First-principles data

rhombohedral LiTaO3, diffusion of interstitial fluorine, q = -1 by RPA+ on HSE06's orbitals (remark: this method missed its lab check) → energy barrier for migration in three dimensions 0.59 eV
Fe2Ni(131) slab [Cmcm], top layer Fe2Ni, then Fe2Ni by r2SCAN → vacuum work function 4.76 eV
BaRhRuO6(10-10) slab [P312], top layer half a layer of BaO2, then Rh by r2SCAN → vacuum work function 4.67 eV
MgIr2O6(001) slab [P42/mnm], top layer IrO2, then IrO2 by r2SCAN → vacuum work function 4.98 eV
AuAlTe2 [Ibam], Sb_Te by HSE06 → ε(+/0) − Ev 0.04 eV, Ec − ε(+/0) 1.37 eV, ε(0/−) − Ev 0.07 eV, Ec − ε(0/−) 1.33 eV
PbCl2-type BaF2, Sr_Ba by r²SCAN with HSE06 band edges (remark: further charges may be stable) → full width at half maximum of the emission band at 300 K for electron capture at charge +1 0.99 eV
KSrNb2O6F(001) slab [Immm], top layer K, then 2 O, from the bulk band edges by r2SCAN → E_vac − E_CBM 2.30 eV
Ba4SeS3 [Cmmm], F_Se, growth conditions most conducive to defect formation by r²SCAN+rVV10 with HSE06 band edges (remark: further charges may be stable) → formation energy at the VBM for charge state +1 -2.27 eV, formation energy at the VBM for charge state 0 0.69 eV
ZnS [F-43m], Li migration by the vacancy mechanism, zinc-blende, on Zn's site, paired with a vacancy of Zn, charge -3 by HSE06 (remark: The guest and the vacancy have formal charges of one sign, so they may repel, and be kept together only by the definition) → 3D migration energy barrier Em 1.18 eV, peak energy of the highest guest-atom jump 0.56 eV
rutile RuO2, dilute Ti_Ru by r2SCAN → ΔH_soln (at solute saturation) 0.55 eV, volume change ΔV 0.3 Å³ per solute atom
La2Rh5B4 [Fmmm], (010) surface, ending in half a plane of La2Rh over 2 B by r2SCAN → γ_surf 1.59 J/m²
Li2CdSiS4 [Pmn21], Si_Li, growth conditions most conducive to defect formation by r²SCAN with HSE06 band edges → E_form (EF at midgap) 2.16 eV
β-Ga2O3 [C2/m], (Ca_Ga + Ti_Ga) complex by HSE06 → binding energy (isolated defects minus complex) for Ca_Ga^0 + Ti_Ga^+ ⇌ (Ca_Ga-Ti_Ga)^+ 0.42 eV, binding energy (isolated defects minus complex) for Ca_Ga^- + Ti_Ga^+ ⇌ (Ca_Ga-Ti_Ga)^0 0.70 eV
MgHgSn2As4 [I-4], Al_Mg by r²SCAN+rVV10 with HSE06 band edges (remark: further charges may be stable) → ε(+/0) − Ev 0.45 eV, Ec − ε(+/0) 0.00 eV
YbTaO4(001) slab [P2/c], top layer half a layer of O, then O, YbTa, O and 2 O by r2SCAN → change in distance of the outermost O atoms from the slab midplane on relaxation -0.28 angstrom
ThB4(110) slab [P4/mbm], top layer B, then 2 B by r2SCAN → vacuum work function 4.33 eV
orthorhombic As2O5, S_O, Wyckoff position 4a at (0.21, 0.22, 0.25), chemical potentials set by the host's decomposition phases by r²SCAN with HSE06 band edges → E_form (EF at midgap) 3.84 eV
ZB InAs, Zr_In, growth conditions most conducive to defect formation by r²SCAN+rVV10 with HSE06 band edges (remark: further charges may be stable) → E_form (EF at midgap) 1.38 eV
La2NbO5(321) slab [I4/m], top layer O, then O and LaNbO by r2SCAN → occupied surface-state energy referenced to the valence band top 2.09 eV, mean of the two principal surface stresses (tension positive) 1.0 N/m
CuCdGaS3 [Cm], self-trapped electron polaron by r2SCAN (remark: no self-trapped carrier was found) → self-trapping energy 0.00 eV
L12 PdCu3(110) slab, top layer half a layer of Cu, then PdCu by r2SCAN → mean of the two principal surface stresses (tension positive) 1.6 N/m
CaZrGeO5 [P-1], N_O, Wyckoff site 2i, x = 0.31, y = 0.89, z = 0.63 by DD-RSH-CAM (remark: further charges may be stable) → ε(3+/2+) − Ev 2.73 eV, Ec − ε(3+/2+) 4.60 eV, ε(2+/+) − Ev 3.19 eV, Ec − ε(2+/+) 4.13 eV, ε(+/0) − Ev 3.22 eV, Ec − ε(+/0) 4.11 eV
Li4PbO4(111) slab [Cmcm], top layer O, then 3 Li, from the bulk band edges by HSE06 → E_vac − E_CBM 3.96 eV
SiSeS [Cmmm], F_Se by r²SCAN+rVV10 with HSE06 band edges → E_ZPL (electron capture, initial charge +1) 1.89 eV, lattice reorganization energy λ (e⁻ capture, initial q = +1) 0.76 eV, avg. phonon energy (e⁻ capture at q = +1) 28 meV, lower bound on the Huang–Rhys factor S for electron capture in charge state +1 27.2, classical barrier height Eb for radiationless electron capture at defect charge +1 0.42 eV, emission peak energy for radiative electron capture in charge state +1 1.13 eV